Computed values

Y8SbTe4Se3 (R-3m), neutral Se vacancy (V_Se), 32 atoms per supercell, pure elements as reference | rev-vdW-DF2 (remark: doubtful: it includes the strain energy of another functional's geometry) | formation energy: 4.52 eV
Cs2Li2ZrSe4 (C222), neutral Li vacancy (site 2 of 2), 36-atom cell, from the pure elements | SevenNet-l3i5 (machine-learned potential) | formation energy: 2.14 eV
TaRu3 (P63/mmc), neutral Ta-on-Ru antisite (Ta_Ru), 24-atom supercell, Ru-rich conditions | PET-OMat-S (machine-learned potential) | formation energy: 0.40 eV
Cr4ZnGaS8 (I-4m2), neutral Zn-on-S antisite (next to 3 Cr and 1 Zn), 28-atom cell, from the pure elements | r2SCAN | formation energy: 3.57 eV
La4CoSnBi (P21/m), neutral Co-on-Sn antisite (Co_Sn), 28 atoms per supercell, pure elements as reference | r2SCAN+rVV10 | formation energy: 4.05 eV
SrLaPSe (R3m), neutral Se-on-P antisite (Se_P), 28 atoms per supercell, pure elements as reference | r2SCAN (remark: doubtful) | formation energy: -1.39 eV
Sn2Si5C6Ge (P1), neutral Si-on-Sn antisite (Si_Sn) (next to 2 C), 28 atoms per supercell, pure elements as reference | r2SCAN | formation energy: -1.69 eV
La2ZnGe (Fm-3m), neutral H interstitial (H_i), 32 atoms per supercell, pure elements as reference | r2SCAN | formation energy: -0.11 eV
Zr2TiS6 (P-3m1), neutral Zr-on-Ti antisite, 36-atom cell, from the pure elements | HSE06+D3(BJ) (remark: doubtful: it includes the strain energy of another functional's geometry) | formation energy: -1.22 eV
TiMo2Si2C5 (R3m), neutral Mo vacancy (V_Mo) (site 2 of 2), 40 atoms per supercell, pure elements as reference | HSE06 (remark: doubtful: it includes the strain energy of another functional's geometry) | formation energy: 2.72 eV
In4NPAs2 (P-42m), neutral In vacancy, 32-atom cell, from the pure elements | PET-OMat-S (machine-learned potential) | formation energy: 2.84 eV
Ru4IrNiAl6 (P4mm), neutral Ru vacancy (V_Ru) (site 3 of 4), 48 atoms per supercell, pure elements as reference | r2SCAN (remark: doubtful) | formation energy: 1.55 eV
Hf4MoC5 (R-3m), neutral Hf vacancy (V_Hf) (site 2 of 2), 30 atoms per supercell, pure elements as reference | PBEsol | formation energy: 9.55 eV
Ti3Ta2NbRu6 (I4mm), neutral Ti-on-Ru antisite (Ti_Ru) (site 2 of 3), 24 atoms per supercell, pure elements as reference | PBEsol | formation energy: -0.09 eV
La2IrRhP2O2 (P-4m2), neutral O vacancy (V_O) (site 1 of 2), 32 atoms per supercell, pure elements as reference | BEEF-vdW (remark: doubtful: it includes the strain energy of another functional's geometry) | formation energy: 5.33 eV
La3SnSb2 (Immm), neutral O interstitial, 30-atom cell, from the pure elements | PBEsol | formation energy: -3.29 eV